Simulation summary

| crystal | space group | functional | average electron effective mass [m₀] |
|---|---|---|---|
| LiZnBN2 | I-4m2 | DFT (LDA) | 0.44 |